Compound	Symmetry	System	Method	Remark	Result
the gas-phase ion-pair formation e⁻ + Si(iBu)Cl3 → Si(iBu)Cl2⁺ + Cl⁻ + e⁻	-	-	B2GP-PLYP-D3(BJ)//ωB97X-D3(BJ)	not checked against measurements	thermochemical threshold energy at 0 K 8.11 eV
tantalum nickel boride (TaNiB<sub>2</sub>)	Pnma	r²SCAN meta-GGA geometry, axes labelled c, a, b from longest to shortest	HSE06	-	product ρλ of resistivity and mean free path (constant mean free path, along a) 14.8 ×10⁻¹⁶ Ω m²; product ρλ of resistivity and mean free path (constant mean free path, along b) 20.2 ×10⁻¹⁶ Ω m²; product ρλ of resistivity and mean free path (constant mean free path, along c) 46.6 ×10⁻¹⁶ Ω m²; product ρλ of resistivity and mean free path (constant mean free path, from the conductivity's mean over directions) 21.6 ×10⁻¹⁶ Ω m²
Pt adatom on free-standing 1L 1H-MoSe<sub>2</sub> with one top-face Se atom exchanged for O	-	-	rev-vdW-DF2 on r2SCAN+rVV10 geometries	the same calculation in r2SCAN+rVV10 missed its lab check	binding energy (at its deepest site, against the free atom, positive if bound) 2.97 eV; energy relative to the free atom (at the transition state for passing through) -0.63 eV; energy relative to an adatom on the pristine sheet (at its deepest site) -0.02 eV; energy relative to an adatom on the pristine sheet (at the transition state for passing through) 2.31 eV
alpha-quartz SiO2	P3221	C on O's site next to P on Si's site, charge 0, spin 1/2, about C1 symmetry, nucleus: P with 3 O at 1.57 to 1.58 Å and 1 C at 1.64 Å, part of the defect, 1.64 Å from the atom with the most spin	r2SCAN on HSE06 geometries	the isotropic part lacks core polarization	isotropic ³¹P hyperfine coupling a -105 MHz; axial ³¹P hyperfine coupling b (A∥ = a + 2b) 14.6 MHz
clean Si(001)-(2×1) surface	-	band of the torsion of SiH2 bonded to Si (mixed with the motion of the slab's own bonds; the lower in wavenumber of 2 such; one mode per cell) at the reacting site after the step Si2H6(g) → Si2H5* + H* (at the two atoms of one dimer (bare Si and bare Ge)), 2.4 nm² surface cell	rev-vdW-DF2	the product may have lower forms; less sure, as it couples to atoms that were held	harmonic wavenumber 302 cm-1
gas-phase ligand exchange between BF<sub>3</sub> and BCl<sub>3</sub> to form BClF<sub>2</sub> and BCl<sub>2</sub>F	-	-	transition-state theory with Eckart tunneling on r2SCAN-D4//ωB97X-D3(BJ)	not checked against measurements	log10 of the rate constant in cm³ molecule⁻¹ s⁻¹ (100 °C, high-pressure limit) -22.5; log10 of the rate constant in cm³ molecule⁻¹ s⁻¹ (200 °C, high-pressure limit) -20.8; log10 of the rate constant in cm³ molecule⁻¹ s⁻¹ (300 °C, high-pressure limit) -19.6; log10 of the rate constant in cm³ molecule⁻¹ s⁻¹ (400 °C, high-pressure limit) -18.7
amorphous Si<sub>2</sub>N<sub>2</sub>O functionalized with NH<sub>2</sub> at 1.7/nm², OH at 3.4/nm² and NH at 3.4/nm²	-	reaction N-H* + MoCl5 → N-MoCl4* + HCl, surface cell area 1.18 nm²	r2SCAN+rVV10	its edge-sharing tetrahedra may be unusually reactive; one patch of a glass that a learned potential made; the slab has a lower form	length of the new Mo-N bond in the product 1.88 Å
an isolated pair of neutral C and Cd atoms	-	lowest electronic state found, spin-unrestricted	scalar-relativistic Hartree-Fock	unlike r2SCAN's	net number of unpaired spins (0.15 Å apart) 0.00
reaction producing YF(OH)(OOH)(H<sub>2</sub>O) plus Y(OH)<sub>3</sub>(H<sub>2</sub>O) from Y(OH)<sub>2</sub>(OYF(OH)(H<sub>2</sub>O))(H<sub>2</sub>O) and H<sub>2</sub>O<sub>2</sub> in aqueous medium	-	1 M undissociated species in pure water, implicit solvent only	r2SCAN-D4/SMD//B3LYP-D4	checked against only a few measurements	Gibbs energy of reaction at 25 °C 24.4 kJ/mol
bare Ir(111)	-	C atom (bonded to 3 H and C) of intact adsorbed acetic acid, coverage 0.98 per nm²	r2SCAN ΔSCF on r2SCAN+rVV10 geometries	not checked against measurements; the hole is probably overscreened in this small cell; a charge-transfer final state, so the main line may lie higher	core-level C 1s binding-energy shift (relative to C bonded to 3 H and C in gaseous AcOH, after adding the adsorbate-free surface's work function) -0.31 eV; final-state (screening) part of the C 1s shift (relative to C bonded to 3 H and C in gaseous AcOH, after adding the adsorbate-free surface's work function) -1.69 eV
neutral loss of OAc on electron ionization of gaseous Ir(OAc)<sub>2</sub> (products: Ir(OAc)⁺ + OAc + 2 e⁻)	-	-	B2GP-PLYP-D3(BJ)//ωB97X-D3(BJ)	not checked against measurements	thermochemical threshold energy at 0 K 12.74 eV
m-HfO<sub>2</sub> (011) slab in vacuum (P21/c, 12 cation layers)	-	clean surface	r2SCAN+rVV10	not checked against measurements	surface energy (mean of both faces) 1.99 J/m2; energy relative to the bulk monoclinic (P21/c) phase 384.8 meV per cation; magnitude of the difference between its faces' vacuum levels 0.00 eV
scission of surface-bound CNH<sub>2</sub> into surface-bound NH<sub>2</sub> and a carbon adatom on the Al termination of RuAl(100)	-	-	r2SCAN+rVV10//rev-vdW-DF2	the same calculation in rev-vdW-DF2 missed its lab check	activation barrier from the adsorbed reactant 0.70 eV
amorphous oxide with a metal composition of In:Ga:Zn = 1:3:6	-	Ga atom (bonded to 4 O; 3.28 Å from the defect) at interstitial H (charge -1; as a hydroxyl; nearest metals Zn at 2.5 Å, Zn at 2.6 Å, In at 2.7 Å, Ga at 3.0 Å and Zn at 3.0 Å)	r2SCAN	not checked against measurements; a learned potential made the glass; it may ionize in a larger cell; metals trap two of the electrons, and in HSE06 such forms are almost never as stable as charge +1; includes a lasting rearrangement of the glass; without the cell's charged background, about 0.2 eV higher per unit of positive charge; with the core hole its sign may differ	initial-state Ga 1s binding-energy shift (relative to its element's mean in the defect-free film) 0.03 eV; initial-state Ga 1s binding-energy shift (relative to the same atom without the defect) 0.08 eV
N2H4 adsorbed on Mo(111)	-	-	optB88-vdW//rev-vdW-DF2	the same calculation in rev-vdW-DF2 missed its lab check	adsorption energy (negative if bound) -1.46 eV; formation energy (against NH3(g) and H2(g)) 0.43 eV
the reaction cyclo[CH(SiH3)CHCHCHCH]* → cyclo[CH(SiH2)CHCHCHCH]* + H* on Ni-terminated δ-Ni2Si(100) (axes b < a < c)	-	-	RPBE//rev-vdW-DF2	it probably has a faster way to split	activation barrier from the adsorbed reactant 0.03 eV; energy of the transition state relative to the gas-phase reactant -1.55 eV